Simulation summary

With r²SCAN, we obtain for La3AgSn2 (space group Pnma, No. 62) a density of states at the Fermi level of 0.41 per eV per atom.
Calculations on ZrFe5Si3 (space group P4/mmm) with r²SCAN yield a density of states at the Fermi level of 0.42 per eV per atom.
With r²SCAN, we obtain for PdPtAg14 (space group Amm2, No. 38) a density of states at the Fermi level of 0.30 per eV per atom.
Calculations on Sc5Zn4Ga (space group P4/mmm, No. 123) with r²SCAN yield a density of states at the Fermi level of 0.70 per eV per atom.